Simulation summary

Within r²SCAN, a (10-11)-oriented surface of Al₉Co₈Ti₁₃ (space group R3m, No. 160) (remark: on the first side of (10−11), with the saddle 0.76 eV below the gas) is found to have a dissociative adsorption barrier of gas-phase NH₃ (r2SCAN) of 0.00 eV.

Beᵢ in GaIn₇P₈ (space group F-43m, No. 216) was studied in a hydrogen-like model (on r²SCAN+rVV10's band mass) (remark: a hydrogen-like estimate), where its defect donor level below the conduction band edge equals 0.01 eV and its deepest defect transition level, from the nearer of the VBM and CBM equals 0.04 eV.